Relaxed structures from a DFT study of the In vacancy at the P core of the 90° Shockley partial in InP (F-43m)

They can include metastable forms and reference structures, such as a clean host or a free molecule. Learned potentials proposed many of the starting structures, and made any amorphous part.

The defect in the dipole's cell (In287P288, charge -2, net moment 1 μB), relaxed in r2SCAN:
575
Lattice="20.4103 -20.5032 0.021 22.9027 20.5032 -0.0398 0 0 16.707" pbc="T T T"
P 11.417 -10.659 0.013
P 21.138 -7.263 0.001
P 28.311 -7.262 0.004
In 8.955 -6.369 0.012
In 23.551 -6.396 0.002
In 30.711 -6.394 0.032
P 30.791 -3.859 0.033
P 37.664 -3.911 0.018
P 8.861 -3.802 0.012
P 23.689 -3.84 -0.005
In 3.959 -2.983 0.007
In 18.93 -2.991 -0.003
In 26.103 -2.951 0.001
P 19.35 -0.453 -0.009
In 1.104 0.426 0.005
In 8.255 0.431 0.047
In 29.223 0.355 0.02
P 22.078 2.988 -0.01
P 36.88 2.962 0.001
In 17.372 3.897 -0.008
In 24.515 3.852 -0.004
P 17.43 6.439 0.005
P 24.611 6.414 -0.005
P 31.893 6.354 0.021
In 27.045 7.246 0.005
In 19.832 7.28 -0.003
In 34.304 7.251 -0.01
P 12.649 9.804 -0.007
P 19.837 9.83 0.006
P 27.06 9.817 -0.007
In 15.037 10.664 0.041
In 22.236 10.692 -0.008
In 29.482 10.673 0.006
P 22.178 13.25 -0.012
P 29.444 13.246 -0.017
In 17.371 14.053 0.004
In 24.583 14.1 -0.021
In 19.607 17.505 -0.027
P 3.54 -0.443 0.07
In 14.642 0.631 0.145
P 14.986 13.204 0.108
In 31.972 3.75 0.184
In 33.151 -2.864 0.323
P 33.745 -0.422 1.081
In 11.945 0.626 1.632
P 35.922 -0.599 1.704
P 12.739 -3.74 1.938
In 12.665 -6.327 2.032
P 30.382 -0.562 2.034
In 25.418 0.425 2.005
In 40.82 0.443 2.046
P 11.422 3.083 2.025
In 6.756 3.904 2.038
In 9.065 7.297 2.033
In 23.209 17.512 2.048
P 22.832 20.058 2.045
P 17.622 -17.505 2.084
In 20.024 -16.654 2.092
P 19.914 -14.096 2.09
P 27.087 -14.057 2.068
In 15.043 -13.246 2.093
In 22.316 -13.244 2.091
P 15.05 -10.665 2.089
P 22.286 -10.688 2.087
P 29.452 -10.673 2.08
In 31.86 -9.869 2.094
In 10.212 -9.779 2.112
In 17.471 -9.817 2.093
In 24.684 -9.822 2.089
P 24.719 -7.274 2.087
P 31.837 -7.345 2.105
P 10.224 -7.183 2.101
P 17.522 -7.249 2.097
In 19.95 -6.403 2.092
In 27.122 -6.421 2.088
P 27.212 -3.883 2.074
P 5.224 -3.818 2.106
P 20.098 -3.843 2.096
In 36.435 -3.092 2.103
In 15.255 -2.964 2.058
In 22.53 -2.968 2.082
In 7.644 -2.918 2.138
In 29.581 -2.944 2.078
P 15.831 -0.448 2.122
P 22.949 -0.43 2.061
In 4.796 0.431 2.127
In 18.247 0.439 2.087
P 33.164 2.68 2.143
P 4.4 2.977 2.071
P 18.496 2.989 2.082
P 25.735 2.981 2.062
In 28.226 3.782 2.069
In 35.45 3.776 2.058
In 20.909 3.853 2.081
In 13.793 3.972 2.084
P 21.006 6.41 2.086
P 28.264 6.368 2.08
P 35.542 6.376 2.058
P 13.841 6.493 2.087
In 30.711 7.203 2.132
In 16.251 7.282 2.098
In 23.418 7.273 2.083
P 16.242 9.821 2.118
P 23.438 9.836 2.082
P 30.708 9.803 2.092
In 18.634 10.677 2.095
In 25.855 10.687 2.08
P 18.575 13.224 2.096
P 25.812 13.254 2.071
In 20.959 14.096 2.077
In 28.228 14.12 2.074
P 20.824 16.649 2.059
In 34.195 -6.445 2.232
P 7.268 -0.372 2.244
P 34.085 -3.926 2.434
P 12.357 -0.454 3.922
In 28.998 0.346 3.939
In 36.973 0.433 3.923
In 11.623 -2.929 4.098
P 26.52 -0.447 4.114
P 39.514 -0.422 4.054
In 1.129 0.429 4.147
P 14.934 2.991 4.138
P 36.831 2.992 4.108
P 7.877 3.105 4.148
In 24.532 3.841 4.146
In 39.257 3.825 4.12
In 10.256 3.961 4.149
P 10.259 6.493 4.124
In 34.297 7.217 4.147
P 24.432 16.648 4.14
In 19.602 17.549 4.126
P 21.23 -17.521 4.178
In 23.625 -16.662 4.183
P 16.28 -14.107 4.174
P 23.509 -14.108 4.179
In 18.691 -13.254 4.178
In 25.9 -13.247 4.175
P 11.419 -10.684 4.192
P 18.679 -10.689 4.175
P 25.857 -10.699 4.176
In 28.253 -9.859 4.172
In 13.829 -9.781 4.17
In 21.09 -9.833 4.176
P 21.141 -7.274 4.174
P 28.252 -7.328 4.179
P 13.859 -7.189 4.154
In 30.66 -6.539 4.195
In 16.308 -6.372 4.18
In 23.549 -6.401 4.171
In 9.023 -6.255 4.194
P 30.6 -4.041 4.158
P 37.672 -3.885 4.188
P 16.424 -3.8 4.187
P 23.687 -3.849 4.167
P 9.053 -3.641 4.201
In 3.931 -2.993 4.183
In 18.898 -2.971 4.175
In 26.101 -2.973 4.153
P 3.545 -0.447 4.168
P 19.327 -0.431 4.214
In 14.732 0.433 4.24
In 21.783 0.434 4.164
P 29.42 2.899 4.162
P 22.093 2.985 4.161
In 31.975 3.597 4.172
In 17.329 3.85 4.174
P 31.904 6.261 4.213
P 17.413 6.403 4.184
P 24.625 6.41 4.162
In 12.655 7.311 4.178
In 19.814 7.259 4.175
In 27.058 7.254 4.158
P 12.641 9.84 4.179
P 19.828 9.812 4.178
P 27.084 9.834 4.162
In 15.046 10.649 4.21
In 22.226 10.68 4.17
In 29.509 10.712 4.169
P 22.169 13.237 4.162
P 29.505 13.303 4.157
In 17.373 14.072 4.185
In 24.572 14.091 4.155
P 15.007 13.179 4.256
In 8.356 0.589 4.389
In 32.838 -2.951 4.514
P 32.126 -0.527 5.154
In 10.835 0.594 5.669
P 30.096 -0.668 6.025
P 36.096 -0.484 6.129
In 40.79 0.428 6.13
P 22.959 -0.438 6.244
In 25.398 0.441 6.208
P 11.441 3.037 6.186
P 25.717 2.991 6.242
In 20.911 3.843 6.249
In 28.189 3.807 6.205
In 13.826 3.879 6.242
P 13.839 6.428 6.244
P 35.554 6.388 6.241
In 9.065 7.29 6.228
In 23.42 7.261 6.248
In 25.851 10.671 6.248
P 25.799 13.235 6.241
In 20.959 14.104 6.245
In 28.213 14.094 6.238
P 20.816 16.66 6.216
In 23.204 17.523 6.223
P 22.84 20.074 6.189
P 17.596 -17.517 6.252
In 20.007 -16.669 6.262
P 19.903 -14.108 6.268
P 27.084 -14.065 6.277
In 22.307 -13.256 6.268
In 15.059 -13.239 6.259
P 15.052 -10.664 6.254
P 22.275 -10.698 6.268
P 29.451 -10.675 6.264
In 31.854 -9.855 6.292
In 10.213 -9.784 6.275
In 17.474 -9.822 6.26
In 24.673 -9.833 6.261
P 17.527 -7.257 6.254
P 24.698 -7.285 6.266
P 31.842 -7.327 6.301
P 10.226 -7.188 6.278
In 27.101 -6.453 6.266
In 19.953 -6.406 6.259
In 12.665 -6.316 6.265
P 5.195 -3.852 6.262
P 27.155 -3.914 6.269
P 20.102 -3.848 6.252
P 12.737 -3.725 6.277
In 29.553 -3.147 6.257
In 22.533 -2.975 6.253
In 36.468 -3.025 6.262
In 7.601 -2.929 6.269
In 15.244 -2.922 6.302
P 6.991 -0.436 6.317
In 4.618 0.423 6.297
In 18.136 0.436 6.313
P 4.382 2.981 6.258
P 18.496 2.981 6.259
In 35.625 3.809 6.255
In 6.75 3.891 6.264
P 21.008 6.403 6.259
P 28.252 6.383 6.251
In 30.697 7.213 6.257
In 16.235 7.267 6.274
P 16.237 9.811 6.296
P 23.435 9.824 6.254
P 30.706 9.809 6.257
In 18.632 10.664 6.265
P 18.581 13.211 6.261
In 34.228 -6.487 6.365
P 15.675 -0.385 6.433
P 33.231 2.899 6.406
P 34.152 -3.96 6.455
In 33.757 0.376 6.832
P 10.567 -0.444 8.031
In 29.116 0.398 8.196
In 37.336 0.399 8.156
In 25.893 -13.199 8.35
In 13.836 -9.816 8.348
In 28.278 -9.808 8.349
P 13.891 -7.239 8.328
In 16.331 -6.405 8.348
P 37.672 -3.919 8.343
P 16.482 -3.847 8.344
In 18.931 -2.988 8.349
In 11.261 -2.916 8.264
P 19.379 -0.455 8.34
P 39.74 -0.45 8.278
P 26.61 -0.434 8.274
In 21.793 0.439 8.321
P 36.878 2.935 8.339
P 7.936 2.981 8.325
P 22.09 2.989 8.34
P 29.396 2.951 8.312
P 15.015 3.111 8.339
In 39.283 3.841 8.32
In 10.292 3.902 8.282
In 24.522 3.851 8.328
P 10.258 6.444 8.303
P 24.613 6.412 8.342
In 27.045 7.241 8.339
In 34.306 7.225 8.332
In 12.657 7.266 8.331
In 19.843 7.291 8.349
P 12.648 9.8 8.342
P 27.057 9.811 8.342
In 22.239 10.696 8.342
In 29.48 10.66 8.346
P 29.437 13.232 8.333
P 22.175 13.253 8.335
In 17.379 14.043 8.348
In 24.581 14.1 8.329
P 24.445 16.657 8.311
In 19.617 17.498 8.317
P 21.217 -17.524 8.354
In 23.608 -16.66 8.361
P 16.278 -14.097 8.356
P 23.512 -14.1 8.358
In 18.693 -13.246 8.358
P 11.414 -10.681 8.37
P 18.673 -10.681 8.355
P 25.875 -10.653 8.352
In 21.087 -9.826 8.355
P 21.133 -7.265 8.355
P 28.304 -7.262 8.358
In 8.944 -6.38 8.367
In 23.545 -6.397 8.355
In 30.71 -6.421 8.384
P 30.781 -3.87 8.377
P 8.845 -3.82 8.368
P 23.681 -3.839 8.354
In 3.951 -2.985 8.357
In 26.096 -2.959 8.35
P 3.531 -0.444 8.42
In 1.098 0.423 8.351
In 8.18 0.407 8.392
In 31.885 3.748 8.421
In 17.391 3.914 8.35
P 31.884 6.341 8.376
P 17.447 6.455 8.358
P 19.84 9.84 8.356
In 15.04 10.649 8.387
P 14.995 13.189 8.441
In 33.19 -3.073 8.633
In 14.553 0.601 8.552
P 33.949 -0.618 9.292
In 12.059 0.6 9.801
P 36.025 -0.631 10.116
P 12.749 -3.725 10.279
P 17.628 -17.509 10.439
In 20.032 -16.653 10.447
P 19.914 -14.096 10.444
P 27.086 -14.062 10.422
In 15.021 -13.284 10.447
In 22.317 -13.242 10.445
P 15.034 -10.696 10.443
P 22.287 -10.684 10.441
P 29.45 -10.675 10.433
In 31.861 -9.885 10.446
In 17.458 -9.834 10.446
In 24.686 -9.816 10.443
P 24.722 -7.264 10.441
In 19.942 -6.409 10.446
In 27.126 -6.412 10.442
In 12.667 -6.31 10.38
P 27.228 -3.859 10.435
In 22.522 -2.968 10.439
In 15.276 -2.933 10.407
P 30.042 -0.496 10.382
P 22.94 -0.428 10.419
In 25.39 0.442 10.356
In 40.843 0.443 10.392
P 4.393 2.974 10.422
P 11.431 3.039 10.367
P 18.52 2.987 10.435
P 25.718 2.99 10.419
In 35.531 3.695 10.427
In 28.191 3.804 10.425
In 6.751 3.897 10.384
In 20.921 3.856 10.434
In 13.79 3.953 10.396
P 35.505 6.306 10.416
P 21.014 6.413 10.438
P 28.249 6.38 10.433
P 13.846 6.482 10.436
In 9.064 7.293 10.381
In 16.251 7.28 10.447
In 23.422 7.274 10.434
P 23.438 9.836 10.433
P 30.705 9.809 10.441
In 18.635 10.675 10.447
In 25.854 10.684 10.43
P 18.577 13.223 10.448
P 25.807 13.25 10.422
In 20.963 14.091 10.429
In 28.223 14.115 10.423
P 20.826 16.645 10.41
In 23.213 17.509 10.401
P 22.849 20.057 10.404
In 10.213 -9.781 10.463
P 31.845 -7.357 10.458
P 17.514 -7.263 10.451
P 10.228 -7.186 10.451
P 5.215 -3.823 10.456
P 20.092 -3.847 10.451
In 36.506 -3.146 10.465
In 29.635 -3.034 10.461
In 7.636 -2.925 10.492
P 15.919 -0.447 10.46
In 4.779 0.428 10.486
In 18.293 0.431 10.45
In 30.689 7.217 10.471
P 16.243 9.821 10.472
In 34.225 -6.52 10.585
P 7.237 -0.383 10.61
P 33.025 2.876 10.589
P 34.154 -3.994 10.771
In 32.36 0.396 11.034
P 12.329 -0.427 12.189
In 11.635 -2.892 12.434
P 39.57 -0.435 12.414
In 28.851 0.412 12.435
In 37.073 0.419 12.361
P 21.236 -17.521 12.534
In 23.631 -16.662 12.538
P 16.276 -14.109 12.531
P 23.512 -14.108 12.532
In 18.691 -13.253 12.531
In 25.903 -13.245 12.526
P 11.418 -10.688 12.544
P 18.677 -10.689 12.53
P 25.858 -10.697 12.529
In 28.254 -9.859 12.526
In 13.829 -9.783 12.522
In 21.09 -9.832 12.53
P 21.141 -7.273 12.528
P 28.251 -7.324 12.533
P 13.858 -7.191 12.5
In 16.307 -6.375 12.533
In 23.549 -6.399 12.528
In 9.025 -6.249 12.54
P 30.641 -4.061 12.538
P 16.425 -3.807 12.539
P 23.687 -3.845 12.523
P 9.062 -3.637 12.546
In 3.932 -2.996 12.536
In 18.896 -2.971 12.532
In 26.103 -2.981 12.526
P 3.56 -0.447 12.545
P 26.446 -0.436 12.495
In 1.142 0.429 12.512
In 14.719 0.409 12.519
In 21.8 0.439 12.537
P 29.369 2.94 12.543
P 14.932 2.978 12.466
P 22.095 2.99 12.523
P 36.851 2.968 12.497
P 7.878 3.101 12.495
In 17.323 3.845 12.509
In 24.528 3.85 12.517
In 39.28 3.828 12.48
In 10.259 3.955 12.452
P 17.413 6.4 12.534
P 24.623 6.416 12.52
P 10.259 6.49 12.471
In 34.308 7.217 12.516
In 12.656 7.305 12.518
In 19.814 7.258 12.525
In 27.054 7.259 12.526
P 12.643 9.834 12.532
P 19.827 9.812 12.532
P 27.082 9.837 12.517
In 22.226 10.678 12.524
In 29.504 10.721 12.52
P 22.169 13.236 12.518
P 29.505 13.309 12.506
In 17.385 14.054 12.548
In 24.573 14.089 12.509
P 24.433 16.646 12.496
In 19.624 17.529 12.492
In 30.666 -6.573 12.553
P 37.693 -3.901 12.574
P 19.361 -0.438 12.581
P 31.88 6.341 12.586
In 15.05 10.636 12.571
P 15.017 13.167 12.634
In 8.352 0.586 12.736
In 31.876 3.748 12.701
In 32.931 -3.108 12.869
P 32.261 -0.625 13.504
In 10.858 0.614 13.962
P 30.189 -0.622 14.348
P 36.104 -0.494 14.493
In 40.811 0.432 14.506
P 11.428 3.053 14.519
In 13.808 3.887 14.54
P 17.607 -17.515 14.611
In 20.017 -16.664 14.618
P 19.908 -14.104 14.62
P 27.088 -14.064 14.629
In 22.312 -13.25 14.621
In 15.06 -13.238 14.621
P 15.052 -10.662 14.606
P 22.282 -10.692 14.62
P 29.454 -10.675 14.616
In 31.857 -9.858 14.646
In 10.214 -9.775 14.629
In 17.475 -9.822 14.616
In 24.68 -9.824 14.615
P 17.527 -7.257 14.608
P 24.711 -7.273 14.618
P 10.226 -7.181 14.625
In 19.953 -6.407 14.615
In 27.117 -6.434 14.627
In 12.666 -6.316 14.611
P 27.196 -3.889 14.624
P 5.202 -3.848 14.616
P 20.1 -3.85 14.608
P 12.735 -3.726 14.615
In 29.603 -3.116 14.628
In 22.53 -2.976 14.614
In 36.471 -3.031 14.642
In 7.613 -2.936 14.613
In 15.239 -2.94 14.649
P 22.951 -0.439 14.622
In 18.139 0.437 14.649
In 25.379 0.451 14.627
P 4.392 2.981 14.614
P 18.481 2.981 14.608
P 25.709 2.998 14.614
In 20.902 3.844 14.607
In 28.178 3.812 14.642
In 35.619 3.811 14.634
In 6.759 3.894 14.61
P 13.838 6.431 14.592
P 21.003 6.404 14.613
P 28.246 6.39 14.619
P 35.553 6.39 14.604
In 9.068 7.29 14.573
In 16.235 7.267 14.621
In 23.416 7.263 14.609
P 23.435 9.825 14.61
P 30.7 9.836 14.615
In 18.633 10.661 14.623
In 25.852 10.673 14.606
P 18.584 13.208 14.63
P 25.802 13.238 14.596
In 20.962 14.099 14.605
In 28.217 14.097 14.591
P 20.823 16.656 14.587
In 23.211 17.52 14.584
P 22.852 20.072 14.55
P 31.845 -7.331 14.663
In 34.227 -6.479 14.737
P 7.038 -0.435 14.7
P 15.661 -0.394 14.738
In 4.651 0.426 14.669
In 30.677 7.252 14.66
P 16.238 9.81 14.661
P 33.218 2.906 14.774
P 34.155 -3.954 14.895
In 33.81 0.401 15.313
P 10.709 -0.412 16.393
In 37.325 0.418 16.535
In 11.287 -2.927 16.618
P 26.66 -0.437 16.629
P 39.729 -0.445 16.632
In 10.293 3.919 16.614
P 21.223 -17.521 16.71
In 23.615 -16.658 16.716
P 16.289 -14.086 16.71
P 23.515 -14.099 16.71
In 18.7 -13.24 16.71
In 25.895 -13.197 16.701
P 18.679 -10.675 16.709
P 25.877 -10.652 16.704
In 13.841 -9.806 16.701
In 21.092 -9.824 16.708
In 28.281 -9.805 16.702
P 13.892 -7.23 16.677
In 16.333 -6.403 16.702
P 16.478 -3.842 16.699
In 21.773 0.439 16.691
P 29.454 2.933 16.68
P 7.945 2.992 16.681
P 14.952 3.137 16.688
In 39.276 3.849 16.671
P 10.261 6.456 16.658
In 12.66 7.272 16.681
P 24.452 16.658 16.67
